Computed values

inward migration of atomic boron at the (100) surface of molybdenum, B coverage 1.3 atoms/nm², from the most stable surface site to the most stable subsurface site up to 2.15 Å deep by rev-vdW-DF2 (remark: not checked against measurements; the saddle leads to a state with a displaced host atom) => ZPE-uncorrected overall barrier 2.13 eV, ZPE-corrected barrier minus uncorrected barrier -0.04 eV, preexponential factor A at 300 °C 1e+13 s⁻¹
an extra B atom in amorphous Ru50Ti50, relaxed from the largest voids, mean over sites by r²SCAN (remark: a learned potential made the glass) => atoms-in-molecules (AIM) charge on B at the saddle of the easiest diffusion jump -0.72 e, Bader volume of B at the transition state of the easiest hop 10.4 Å3, magnetic moment of B at the saddle point of the jump with the lowest migration barrier 0 μB, nearest-neighbor distance of B at the saddle point of the lowest-barrier hop 2.02 Å
monoclinic ZrO2 (P21/c), Cl on O's site next to Ta on Zr's site, charge +1, spin 1/2, on the O site with 3 Zr at a mean 2.09 Å, about C1 symmetry, nucleus: O with 1 Ta at 2.03 Å and 3 Zr at 2.17 to 2.30 Å, 2.03 Å from the atom with the most spin by DD-PBE0 on HSE06 geometries => a_iso(¹⁷O) -0.81 MHz, anisotropic ¹⁷O hyperfine coupling constant b (A∥ = a + 2b) -8.61 MHz, ¹⁷O NQCC -1.00 MHz, ∫(ρ↑ − ρ↓) dV over the atom's Voronoi cell 0.068 electrons
pre-abstraction complex for WOF4 + GeH3 → WOF3 + GeH3F (gas phase), S = 1/2 by ωB97M-V//ωB97X-D3(BJ) (remark: not checked against measurements; strong spin-orbit coupling is left out) => relative enthalpy at 298 K (vs. separated reactants) -15.7 kJ mol⁻¹
interstitial hydrogen near the interface between amorphous SiO2 and monolayer MoS2, at a depth of 0.4 Å inside the single-layer MoS2 measured from interface 2, with 1 O bond(s) in the +1 charge state and 1 S bond(s) in the -1 charge state by r2SCAN+rVV10 (remark: one site in one model; includes a wider rearrangement of the stack; the same calculation in HSE06 missed its lab check) => effective correlation energy U_eff at charge state 0 -0.06 eV
intermediate state in Al-O bond cleavage by HCl(aq) in Al2O3 modeled as the cluster AlCl2(H2O)-OAl(OH)2(H2O), 3 further explicit waters, etchant at 1 mol/L, its parts already together, a path on which the metal first binds the new group; at this point: with the bond whole and a new group other than water on the metal by ωB97M-V/SMD//B3LYP-D4 => Al–O(leaving group) Wiberg bond index 0.37, q_IAO(central Al) 1.09 e, partial charge on the leaving oxygen from intrinsic atomic orbital analysis -0.89 e
P on In's site near the interface of Al2O3 on In-terminated InP(001), 3.0 Å into the InP from interface 1, the upper cation-terminated (001) face of InP against Al2O3, at a site bonded to 4 P by HSE (remark: one site in one model; includes a wider rearrangement of the stack; not converged with the cell's size; this method missed its lab check) => effective correlation energy U_eff at charge state +1 -0.79 eV
amorphous In-Ga oxide (In:Ga = 2:1), In atom (bonded to 5 O; 3.63 Å from the defect) at interstitial H (charge -1; as H on metal; nearest metals In at 1.8 Å, In at 2.0 Å, Ga at 2.7 Å, In at 3.5 Å and In at 3.6 Å) by r²SCAN (remark: such values missed their lab check, which had only other elements; a learned potential made the glass; usually not the lowest form at this charge; includes a lasting rearrangement of the glass; the sign means little, as η is near 1) => ¹¹⁵In quadrupolar coupling constant C_Q 267 MHz, η (EFG) 0.96